Calculated properties

Task: estimate the r²SCAN result for substitutional Mo on the Si site at the Si-core 90° Shockley partial in silicon carbide (F-43m, cubic) (Burgers vector 1/6⟨112⟩, line along ⟨110⟩, glide plane (111), core structure: glide set, with the double-period reconstruction, one defect per 12.3 Å of line).
Answer: nearest-neighbour distance of Mo in the bulk, charge state +1 1.99 Å, Lowdin charge of Mo, bulk defect in charge state +1 1.10 e and local magnetic moment of Mo in the bulk host, charge state +1 (Hirshfeld partitioning) 0.74 Bohr magnetons

Task: estimate the r²SCAN result for Co diffusion along the Σ5 (210)[001] symmetric tilt grain boundary in fcc Rh (remark: this method missed its lab check).
Answer: E_m(Co_Rh–V_Rh) along [001] 1.23 eV, E_m(Co_Rh–V_Rh) along [1-20] 1.58 eV, Co interstitial(cy) migration barrier along [001] 1.24 eV and Co interstitial(cy) migration barrier along [1-20] 1.80 eV

Task: estimate the r²SCAN result for a Ga atom (bonded to 4 O; 2.94 Å from the defect) at an O vacancy (charge +2; the missing O was bonded to 2 Ga and 1 Zn; nearest metals Zn at 2.5 Å, Ga at 2.9 Å, Ga at 2.9 Å, Zn at 2.9 Å and Ga at 3.1 Å) in amorphous Ga-Zn mixed oxide with a molar Ga-to-Zn ratio of 1:1 (remark: not checked against measurements; a learned potential made the glass; includes a lasting rearrangement of the glass; without the cell's charged background, about 0.2 eV higher per unit of positive charge; with the core hole its sign may differ).
Answer: Ga 1s binding energy shift in the initial-state approximation, relative to the Ga mean in the pristine film 0.29 eV and ΔE_B(Ga 1s, initial state) with respect to the same site in the defect-free cell 0.07 eV

Q: What does r²SCAN give for Au (Fm-3m) (in tension along [111], other stresses relaxed) (remark: past the first instability in r2SCAN)?
A: The ε_trans (⊥ load, ⊥ [1-10]) at ε_axial = +5% is -1.8 %.

Q: What does PBEsol ΔSCF on r²SCAN+rVV10 geometries give for an Al atom (in AlCl; bonded to Cl, and to 3 O of the surface) of the adsorbed product of the step O-H* + O-AlCl2* → (O)2AlCl* + HCl (earlier: AlCl3 monomer binds at O-H and loses Cl as HCl) on α-cristobalite SiO2(101) with 4.9 single silanols per nm² (coverage 0.61 per nm²) (remark: not checked against measurements; the product may have lower forms)?
A: The Al 2p3/2 binding energy shift relative to Al bonded to 3 Cl in gas-phase AlCl3 is -1.79 eV.

Q: What does harmonic transition-state theory on RPBE//rev-vdW-DF2 give for hydrogen transfer to the surface (SiH3Cl* → SiH2Cl* + H*) on Si-terminated Mo3Si(110) with an initial Si adatom density of 8.9 nm⁻² (supercell area of 1.35 nm²)?
A: The log10 of the reverse reaction rate per site in s⁻¹ at unit coverages and 300 °C is 4.4 and the base-10 logarithm of the reactive sticking coefficient at 300 °C is -8.5.

Task: estimate the PBEsol on HSE06 geometries result for a defect pair of a nitrogen monovacancy and substitutional lithium on the aluminum site in w-aluminum nitride (charge -2, spin 1/2, about Cs symmetry, nucleus: Al with 3 N at 1.90 to 1.92 Å, with the most spin) (remark: the isotropic part lacks core polarization).
Answer: isotropic component of the aluminum-27 hyperfine interaction 413 MHz and axial part b of the aluminum-27 hyperfine interaction (A∥ = A_iso + 2b) 22.0 MHz

Q: What does ωB97X-D3(BJ) give for the oxidative addition of Si2H6 to Ir(hfac)(CO) in the gas phase, giving Ir(SiH3)2(hfac)(CO) (hfac: hexafluoroacetylacetonate)?
A: The 298 K reaction entropy at 1 bar is -161.8 J/(mol K) and the ΣZPE(products) − ΣZPE(reactants) is 7.7 kJ/mol.

Q: What does PBE0-D3(BJ)/SMD//B3LYP-D4 give for the aqueous cleavage of the As-O bond of As(OH)2-OAs(OH)2 (a cluster model of the native oxide of a III-V compound of As) by OH⁻ (3 extra explicit H2O, [etchant] = 1 M, associative pathway) (remark: this method missed its lab check; the change with temperature is unreliable)?
A: The decadic logarithm of the Eyring–Polanyi rate per bond in s⁻¹ at 80 °C with etchant at 1 mol dm⁻³ is 5.2.

Task: estimate the RPBE result for S at the coincidence interface of Ru(0001) with N-terminated wurtzite AlN(000-1) (one solute atom per 0.76 nm², matched at 4:3 surface cells, rotated by 30°, AlN strained by 0.5% and 0.5%) (remark: the same calculation in r2SCAN missed its lab check; an idealized interface, with no sites tried inside the AlN).
Answer: Rice-Wang ΔW_sep per solute, solute retained on the cleaved Ru surface (< 0 embrittling) -2.33 eV

Task: estimate the HSE06 on r²SCAN geometries result for a Zn atom (bonded to 5 O; 2.59 Å from the defect) at interstitial H (charge +1; as a hydroxyl; nearest metals Ga at 2.3 Å, Zn at 2.4 Å, Ga at 2.5 Å, Ga at 2.5 Å and Zn at 2.6 Å) in amorphous Ga-Zn mixed oxide with a molar Ga-to-Zn ratio of 2:1 (remark: such values missed their lab check; a learned potential made the glass).
Answer: ⁶⁷Zn C_Q 26.1 MHz

Q: What does r²SCAN+rVV10//rev-vdW-DF2 give for the reaction AlCl3* → AlCl2* + Cl* on Al-terminated γ-TiAl(110) precovered with 8.8 CH3 per nm² (1.37 nm² cell) (remark: the same calculation in rev-vdW-DF2 missed its lab check on clean surfaces' barriers; the layer has a lower arrangement that the search missed; the surface itself rearranges; counts from the reactant's rearranged layer; the search may have missed a lower arrangement of the layer; may include a further rebuilding of the surface; the layer is metastable; any barrier to entering the layer is left out; no saddle, and the path may rise further; the slab's lower magnetic state isn't used)?
A: The apparent activation energy along the proposed path, relative to the reactant in the gas phase is -1.12 eV.

Q: What does r²SCAN give for substitutional cobalt on the dysprosium site in dysprosium oxide (Ia-3, cubic) (Wyckoff 8a site, 6-fold coordinated by O, mean neighbour distance 2.28 Å) (remark: this charge state isn't settled)?
A: The Bader charge of the Co atom in charge state +3 is 1.80 e.

Task: estimate the B2GP-PLYP-D3(BJ)//ωB97X-D3(BJ) result for the gas-phase dissociative ionization e⁻ + LaCl3(thf) → LaCl3 + THF⁺ + 2 e⁻ (thf: tetrahydrofuran) (remark: not checked against measurements).
Answer: thermochemical reaction threshold ΔE(0 K) 10.82 eV

Q: What does RPBE on r²SCAN geometries give for In on Os's site at the I2 stacking fault on (0001) in Os (P63/mmc) (remark: not checked against measurements; the reference site may not be converged)?
A: The segregation energy at the site closest to the fault plane (negative = bound) is -0.949 eV.

Task: estimate the r²SCAN result for interstitial H next to interstitial H in rhombohedral LaAlO3 (R-3c) (charge 0, Ci symmetry, atom: one of the defect's two H, with 1 H and 2 La as neighbours).
Answer: Einstein wavenumber ν̃_E in the stiffest direction with the remaining atoms held fixed 2847 1/cm, second-highest vibrational wavenumber from the single-atom partial Hessian (all other atoms frozen) 1591 1/cm and Einstein-oscillator wavenumber ν̃_E for one atom vibrating along its axis of smallest force constant in an otherwise rigid lattice 836 1/cm

Q: What does r²SCAN give for substitutional selenium on the oxygen site in zirconium silicate (I4_1/amd, tetragonal)?
A: The Bader charge of the Se atom in charge state +6 is 2.06 e, the Bader charge of the Se atom in charge state +5 is 1.46 e, the Bader charge of the Se atom in charge state +4 is 0.93 e, the Bader charge of the Se atom in charge state +3 is 0.46 e, the Bader charge of the Se atom in charge state +1 is -0.67 e and the Bader charge of the Se atom in charge state 0 is -1.16 e.

Q: What does ωB97M-V//ωB97X-D3(BJ) give for the gas-phase proton-transfer reaction Ti(OH)Br3 + H2O → Ti(OH)2Br2 + HBr (remark: this method missed its lab check on transition metals' reaction enthalpies)?
A: The ΔH_r(T = 298 K) is 6.9 kJ/mol, the free enthalpy of reaction Δ_rG at 100 °C and 1 bar is 10.6 kJ/mol, the free enthalpy of reaction Δ_rG at 200 °C and 1 bar is 10.8 kJ/mol, the free enthalpy of reaction Δ_rG at 300 °C and 1 bar is 10.7 kJ/mol and the free enthalpy of reaction Δ_rG at 400 °C and 1 bar is 10.4 kJ/mol.

Q: What does rev-vdW-DF2 give for the reaction CoCp2* → Co(Cp)* + (Cp)* on Co/Si-terminated CoSi(100) precovered with 10.2 H per nm² (1.56 nm² cell) (remark: this method missed its lab check on clean surfaces' barriers; includes a transfer of charge that depends on the cell, and is probably overstated; a lower path may have been missed; DFT didn't follow the whole path)?
A: The activation energy (E_a) relative to the adsorbed reactant state is 1.44 eV.

Q: What does r²SCAN give for an In atom (bonded to 5 O; 3.48 Å from the defect) at an O vacancy holding one H (charge -1; as H on metal; the missing O was bonded to 2 In and 1 Ga; nearest metals In at 1.6 Å, Ga at 1.8 Å, In at 2.2 Å, In at 3.5 Å and In at 3.5 Å) in amorphous In-Ga mixed oxide with a molar In-to-Ga ratio of 2:1 (remark: such values missed their lab check, which had only other elements; a learned potential made the glass; it may ionize in a larger cell; metals trap two of the electrons, and in HSE06 such forms are almost never as stable as charge +1)?
A: The ¹¹⁵In NMR quadrupolar coupling parameter C_Q is -233 MHz and the η (EFG) is 0.08.

Q: What does HSE06 ΔSCF on r²SCAN geometries give for an O atom (neighbours Ga at 1.84 Å (which has 4 O), In at 2.13 Å (5 O), In at 2.18 Å (6 O); 2.51 Å from the defect) at an O vacancy (charge 0; the missing O was bonded to 1 In and 2 Ga; nearest metals Ga at 1.5 Å, Ga at 1.7 Å, In at 2.2 Å, Ga at 3.5 Å and Ga at 3.6 Å) in amorphous In-Ga mixed oxide with a molar In-to-Ga ratio of 1:5 (remark: not checked against measurements; a learned potential made the glass)?
A: The O 1s binding energy relative to the average for oxygen in the defect-free film is -0.02 eV.

Task: estimate the G0W0@ωB97X-D3(BJ)//ωB97X-D3(BJ) result for gaseous BMe2(NH3) (name: amminedimethylboron) (remark: not checked against measurements).
Answer: BE of occupied level 7 (levels counted from the highest, degeneracies grouped) 16.6 eV, BE of occupied level 8 (levels counted from the highest, degeneracies grouped) 18.7 eV, BE of occupied level 9 (levels counted from the highest, degeneracies grouped) 21.3 eV, BE of occupied level 10 (levels counted from the highest, degeneracies grouped) 22.0 eV and BE of occupied level 11 (levels counted from the highest, degeneracies grouped) 30.1 eV

Q: What does r²SCAN on r²SCAN+rVV10 geometries give for a surface F atom (bonded to 2 Hf; 0.4 Å below the adsorbate-free surface's top heavy atom; one of 2 alike) beside adsorbed atomic O on HfO2(-111) (monoclinic, fluorinated, F coverage 18.3 nm⁻²) (0.76 nm⁻² coverage) (remark: the surface is metastable, as it has a lower form; a bond of the surface opens)?
A: The F Bader charge (ground state) is -0.71 e, the F Bader charge (core-hole state, incl. hole charge) is 0.01 e and the range of initial-state F 1s core-level shifts among like atoms (max − min) is 0.48 eV.

Q: What does PBE0-D3(BJ)/SMD//B3LYP-D4 give for the reaction of the HF2⁻ anion with In(NH2)2(NH3)–NHIn(NH2)2(NH3) (model compound for InN) that cleaves the In–N linkage in water (3 additional explicit H₂O, etchant at 1 mol L⁻¹, path starting with binding of the new group at the metal center) (remark: this method missed its lab check; the metal has fewer neighbors than in many solids, so may react far more easily than its film; the metal may hold too few waters; ωB97M-V's barriers on metals are below measured ones; forms with a further bridge, which can be much lower, were left out)?
A: The Δ‡G at 25 °C (greatest increase from the reactants or any preceding local minimum) is 52.3 kJ/mol and the decadic logarithm of the Eyring–Polanyi rate per bond in s⁻¹ at 25 °C with etchant at 1 mol dm⁻³ is 3.6.